Simulation summary

PBEsol0 run on As2PbS4 in Pnma, (010) in-plane biaxial strain of -0.75% finished: computed VBM–CBM gap = 2.0 eV
r2SCAN run on Cu2NiO6W in R3 (remark: doubtful: the run may have ended in a false, metastable or unconverged electronic or spin state) finished: N(E) within ~0.2 eV of E_F = 0.941 states/eV per atom, spin polarization around the Fermi energy = -1.39 %, maximum atom-resolved spin moment = 0.377 μ_B
MACE-MPA-0 (machine-learned potential) run on Co2Ni2GeSi in P-6m2 finished: C44 = 55.44 GPa
PBE run on As4CMoV4 in P3m1 finished: N(E) within ~0.2 eV of E_F = 0.501 states/eV per atom